Computed values

Formula; Symmetry; Case; Theory; Result
GaAl3N3As; P3m1; -; r²SCAN+D3(BJ)-ATM; enthalpy of formation -0.83 eV/atom
ZrSi2; #15; Co incorporated on the Si sublattice (CoSi) (next to 2 Si and 6 Zr), on 1 of 20 sublattice sites; r²SCAN+rVV10; ΔE_sub 1.09 eV
ZrTiTe3(100) slab; #11; film 13.5 angstroms in thickness; r2SCAN; γ_surf 0.66 J/m2
Ga3AlN2P2; #1; neutral Al-site vacancy (VAl) (4-fold site), 32 atoms per supercell; HSE06; computed highest occupied to lowest unoccupied eigenvalue gap 0.000 eV
Lu2MnSe4; #227; S incorporated on the Se sublattice (SSe), 6.25% S doping; PBEsol; "unit-cell parameter a 11.22 Å; avg. dopant–NN distance (4 neighbors) 2.607 Å; relative variation of the volume per atom -0.868 %"
TiPdNiGa; #216; neutral Pd-site vacancy (VPd), 32 atoms per supercell; r2SCAN; N(E) within ~0.4 eV of EF 0.738 states/eV per atom
Au3In2Sn(010) slab; #11; film 5.8 angstroms in thickness; HSE03; work function Φ 4.29 eV
AuCu2In4; -; film with its surfaces parallel to the (100) planes, around 11 Å in thickness, indices relative to the ordered structure's axes; vdW-DF2; work function Φ 4.49 eV